Calculated properties

Formula & Space group & Case & Functional & Remark & Result \\
\hline
Al2Cu & I4/mcm & one Br atom captured by the Cu monovacancy, Br next to 6 Al and 2 Cu, one Al atom moved from its own site to a site of Cu & r2SCAN & - & Br Bader charge -0.99 e; bromine atomic volume V from Bader partitioning 24.2 Å³ \\
Si(100)-(2×1) with every dimer capped by one OH and one H, the OH groups aligned on one side of the row & - & Br atom (bonded to Hf; one of 4 alike) of intact adsorbed HfBr4, coverage 0.85 per nm² & r2SCAN on r2SCAN+rVV10 geometries & - & ground-state partial charge on Br from Bader analysis -0.58 e; q_Bader(Br) with the core hole (hole charge included) 0.12 e; adsorbate Bader electron gain in the core-hole state (overstates charge transfer) 0.11; CLS_max − CLS_min for Br 3d5/2 over like atoms (initial state) 0.59 eV \\
bare Rh(111) & - & Br atom (bonded to H, and to Rh of the surface) of intact adsorbed HBr, coverage 1.01 per nm² & r2SCAN on r2SCAN+rVV10 geometries & at best metastable, as a reacted form is lower & ground-state partial charge on Br from Bader analysis -0.07 e; q_Bader(Br) with the core hole (hole charge included) 0.23 e; adsorbate Bader electron gain in the core-hole state (overstates charge transfer) 0.65 \\
clean Cu(111) & - & Br atom (in BBr2; bonded to B, and to Cu of the surface) of reacted BBr3 (split into BBr2 (on Cu) and Br (on Cu)), coverage 1.14 per nm² & r2SCAN on r2SCAN+rVV10 geometries & other products may be lower & ground-state partial charge on Br from Bader analysis -0.50 e; q_Bader(Br) with the core hole (hole charge included) 0.00 e; adsorbate Bader electron gain in the core-hole state (overstates charge transfer) 0.70 \\
ZnO & P6_3mc & Br solute atom at an O lattice site near the I1 SF on (0001), charge +1 & r2SCAN & - & Q_Bader(Br), site nearest the fault plane -0.56 e; nearest-neighbour distance of Br at the site closest to the fault plane 2.458 Å; Bader charge of Br far from the fault -0.56 e; distance between Br and its closest neighboring atom, far from the fault 2.458 Å \\
H/Si0.5Ge0.5(100)-(2×1) with two H per dimer, one on each atom & - & Br atom (bonded to Hf; one of 4 alike) of intact adsorbed HfBr4, coverage 0.82 per nm² & r2SCAN on r2SCAN+rVV10 geometries & one random arrangement of the alloy & ground-state partial charge on Br from Bader analysis -0.55 e; q_Bader(Br) with the core hole (hole charge included) 0.12 e; adsorbate Bader electron gain in the core-hole state (overstates charge transfer) 0.17; CLS_max − CLS_min for Br 3d5/2 over like atoms (initial state) 0.19 eV \\
amorphous Al2O3 with 7.2 OH per nm² & - & Br atom (bonded to Si; Br-Si 2.21 Å; one of 2 alike) of intact adsorbed SiBr4, coverage 0.90 per nm² & r2SCAN on r2SCAN+rVV10 geometries & one small patch, and a learned potential made the glass; the surface is metastable, as it has a lower form; at best metastable, as a reacted form is lower & ground-state partial charge on Br from Bader analysis -0.64 e; q_Bader(Br) with the core hole (hole charge included) 0.07 e; adsorbate Bader electron gain in the core-hole state (overstates charge transfer) 0.10; CLS_max − CLS_min for Br 3d5/2 over like atoms (initial state) 0.19 eV \\
clean Ir(111) & - & Br atom (bonded to H, and to Ir of the surface) of intact adsorbed HBr, coverage 0.98 per nm² & r2SCAN on r2SCAN+rVV10 geometries & at best metastable, as a reacted form is lower & ground-state partial charge on Br from Bader analysis -0.04 e; q_Bader(Br) with the core hole (hole charge included) 0.27 e; adsorbate Bader electron gain in the core-hole state (overstates charge transfer) 0.59 \\